penetration of atomic oxygen into the silicon-terminated (111) surface of C54-phase TiSi$_2$, axes a < b < c, the most weakly bound atom of an adsorbed layer of 4.4 O atoms/nm² (3 per cell), with the others left on the surface, from its most stable site on the surface to that up to 2.15 Å deep by BEEF-vdW + harmonic transition-state theory on rescaled rev-vdW-DF2 geometries and vibrations (remark: not checked against measurements; the clean surface is partly reconstructed) -> log₁₀ k (T = 200 °C, k in s⁻¹) -3.1, log₁₀ k (T = 300 °C, k in s⁻¹) -0.3, log₁₀ k (T = 400 °C, k in s⁻¹) 1.6
glassy SiO$_2$, reaction Si-O + CH3OH → Si-OCH3 + H-O of one molecule with one Si-O bond, at one 1.64 Å bond picked for a low transition state, with the attacked Si bonded to 4 O, and the leaving O to 2 Si at an angle of 128° to the bond by transition-state theory on r2SCAN+rVV10 (remark: not checked against measurements; a learned potential made the glass; may be several orders of magnitude too high; no tunnelling or back reaction) -> decadic logarithm of the rate coefficient in s⁻¹ for a molecule in the site neighbouring the bond at 25 °C 5.8, log10 per-bond rate (s⁻¹, equilibrated with 1 bar of gas, 25 °C) 1.3
N out-diffusion at the Rh(111) surface, the most weakly bound atom of an adsorbed layer of 10.6 N atoms/nm² (6 per cell), with the others left on the surface, from its most stable site up to 2.15 Å deep to that on the surface by BEEF-vdW + harmonic transition-state theory on rescaled rev-vdW-DF2 geometries and vibrations (remark: not checked against measurements; the saddle leads to a state with a displaced host atom) -> log₁₀ k (T = 200 °C, k in s⁻¹) 1.8, log₁₀ k (T = 300 °C, k in s⁻¹) 3.8, log₁₀ k (T = 400 °C, k in s⁻¹) 5.2
gas-phase reaction Cu(dmap)2 → Cu(CH3N(CH2)CH2CH(CH3)O) + Hdmap, Hdmap: 1-dimethylamino-2-propanol, dmap: 1-dimethylamino-2-propoxide by transition-state theory on ωB97M(2)//PBE0-D3(BJ) with Lindemann falloff (remark: the same calculation in ωB97M-V missed its lab check on main-group rates; the saddle lies below the separated products) -> log10 of the rate constant in s⁻¹ at 300 °C in 100 Pa of N$_2$ -4.5
amorphous Si4O5N2, reaction Si-O + HF → Si-F + H-O of one molecule with one Si-O bond, at one 1.62 Å bond picked as typical, with the attacked Si bonded to 4 O, and the leaving O to 2 Si at an angle of 131° to the bond by transition-state theory on r2SCAN+rVV10 (remark: not checked against measurements; a learned potential made the glass; may be several orders of magnitude too high; no tunnelling or back reaction) -> decadic logarithm of the rate coefficient in s⁻¹ for a molecule in the site neighbouring the bond at 25 °C -12.8, log10 per-bond rate (s⁻¹, equilibrated with 1 bar of gas, 25 °C) -12.8
gas-phase reaction Al(N(CH3)2)2(Me-amd) → AlH(N(CH3)2)(Me-amd) + CH3NCH2, Me-amd: N,N'-dimethylacetamidinate by transition-state theory on ωB97M-V//PBE0-D3(BJ) with Lindemann falloff (remark: this method missed its lab check on main-group rates) -> log10 of the rate constant in s⁻¹ at 300 °C in 100 Pa of N$_2$ -6.7
amorphous SiN:H containing 20 at.% hydrogen (modeled as Si$_{44}$N$_{62}$H$_{26}$), reaction Si-H + H2 → Si-H + H2 of one molecule with one Si-H bond, at one 1.47 Å bond picked for a low product, with the attacked Si bonded to 1 H and 3 N, and the leaving H to 1 Si by transition-state theory on r2SCAN+rVV10 (remark: not checked against measurements; the glass is a bond-switching model; other bonds change too; may be several orders of magnitude too high; no tunnelling or back reaction) -> decadic logarithm of the rate coefficient in s⁻¹ for a molecule in the site neighbouring the bond at 25 °C -33.4, log10 per-bond rate (s⁻¹, equilibrated with 1 bar of gas, 25 °C) -34.8
oxygen ingress at the Al/Co-terminated (110) face of CoAl, the most weakly bound atom of an adsorbed layer of 10.3 O atoms/nm² (7 per cell), with the others left on the surface, from its most stable site on the surface to that up to 2.15 Å deep by r2SCAN+rVV10 + harmonic transition-state theory on rescaled rev-vdW-DF2 geometries and vibrations (remark: not checked against measurements; the slab may have a lower magnetic state; magnetic, but relaxed without spin) -> log₁₀ k (T = 200 °C, k in s⁻¹) -2.8, log₁₀ k (T = 300 °C, k in s⁻¹) -0.1, log₁₀ k (T = 400 °C, k in s⁻¹) 1.8